Y6SbTe2Se3 (C2/m) was studied in r2SCAN+rVV10, where its DOS at E<sub>F</sub> with SOC equals 0.39 per eV per atom.
Within r²SCAN, La2FeIr2 (Immm) is found to have a formation energy from the elements of -0.6 eV atom⁻¹.
SrMgCu2Ga2 (P-3m1) was studied in r²SCAN, where its free-carrier plasma energy without interband screening equals 5.42 eV, its smallest eigenvalue of the unscreened plasma frequency tensor equals 1.76 eV, its ħω of the lowest plasmon equals 12.51 eV, its −ε<sub>1</sub>/ε<sub>2</sub> at 633 nm equals 0.10, its absorptance averaged over the solar spectrum in the opaque limit equals 36 % and its T<sub>lum</sub> (film thickness 10 nm) equals 28 %.
Within r2SCAN+rVV10 shifted to the HSE06 gap, CsHgTaCl6 (P312) is found to have a RI (long-wavelength limit) of 1.98, an electronic contribution to the dielectric constant of 3.91, a real part of the complex refractive index at 589 nm of 2.64, a double refraction at long wavelengths of 0.218, a Δn at 589 nm of 1.017 and a direct absorption edge (α = 1 μm⁻¹) of 2.24 eV.
Within r²SCAN, Sc<sub>4</sub>Co<sub>2</sub>NiGa (R-3m) is found to have a Bader volume averaged over Sc sites of 11.1 Å³, a Bader volume averaged over Co sites of 21.2 Å³, a Bader volume averaged over Ni sites of 21.8 Å³ and a Bader volume averaged over Ga sites of 23.6 Å³.
Cr(SO<sub>4</sub>)<sub>2</sub> (C2/m) was studied in r2SCAN+U+rVV10, where its saturation magnetic polarisation J<sub>s</sub> equals 0.17 T and its spin polarisation P(E<sub>F</sub>) equals 100 %.
MnIn<sub>2</sub>O<sub>5</sub> (Pnma) was studied in r2SCAN+U, where its formation energy from the elements equals -1.9 eV atom⁻¹.
Within r2SCAN+rVV10, C30H16CuN6O2 (P-1) is found to have a Cu 3d electron count per atom (filled states) of 9.3, an occupied Cu 3d band centre relative to the VBM of -2.81 eV, a C 2p electron count per atom (filled states) of 2.6, an occupied C 2p band centre relative to the VBM of -5.64 eV, an O 2p electron count per atom (filled states) of 4.7 and an occupied O 2p band centre relative to the VBM of -4.17 eV.
Within r2SCAN+U shifted to the HSE06 gap, SrMnO<sub>2</sub>Cl (Cmcm) is found to have a n<sub>a</sub>(589 nm) of 1.87, an index of refraction along b at a wavelength of 589 nm of 1.71 and a refractive index along the c axis at 589 nm of 1.93.
Within r²SCAN, MgGe(PO4)2 (C2/m) is found to have an elastic tensor component C<sub>44</sub> of 71.5 GPa, an elastic tensor component C<sub>55</sub> of 89.7 GPa, an elastic tensor component C<sub>66</sub> of 83.2 GPa, an elastic tensor component C<sub>15</sub> of 36.4 GPa, an elastic tensor component C<sub>25</sub> of 12.7 GPa and an elastic tensor component C<sub>35</sub> of 26.7 GPa.
Within r2SCAN+rVV10, Br<sub>3</sub>Cl (P-1) is found to have a distance between the nearest bromine and chlorine atoms of 2.27 Å and a shortest Br–Br distance of 2.36 Å.
Within r2SCAN+U, AgFe(SeO<sub>4</sub>)<sub>2</sub> (C2/m) is found to have a shear modulus of 24.4 GPa, a Young's modulus of 62.1 GPa, a Poisson's ratio σ of 0.27, a mass density of 4.53 g cm⁻³, a hydrostatic bulk modulus of 31.8 GPa and an A^U of 2.6.
Within r2SCAN+rVV10 shifted to the HSE06 gap, Cs<sub>2</sub>NaAs (P6<sub>3</sub>/mmc) is found to have a n<sub>o</sub>(589 nm) of 3.39 and a refractive index along the c axis at 589 nm of 3.42.
Ga<sub>2</sub>Se<sub>3</sub> (C2/m) was studied in r2SCAN+SOC, where its spin splitting ΔE<sub>VB</sub> equals 0.00 meV, its coefficient α of the SOC-induced valence-band spin splitting equals 0.00 eV Å, its CB spin splitting equals 0.00 meV and its spin-splitting coefficient α for conduction electrons equals 0.00 eV Å.
Sr<sub>7</sub>Ir<sub>4</sub>O<sub>19</sub> (P-1) was studied in r²SCAN, where its elastic tensor component C<sub>44</sub> equals 62.7 GPa, its elastic tensor component C<sub>55</sub> equals 61.2 GPa, its elastic tensor component C<sub>66</sub> equals 48.1 GPa, its elastic tensor component C<sub>14</sub> equals -5.3 GPa, its elastic tensor component C<sub>15</sub> equals 3.9 GPa and its elastic tensor component C<sub>16</sub> equals -4.9 GPa.
Ni<sub>7</sub>ZnAs<sub>2</sub> (I4/mmm) was studied in r²SCAN, where its As quadrupolar coupling magnitude equals 1.16 MHz and its highest nuclear quadrupole resonance frequency of arsenic equals 0.580 MHz.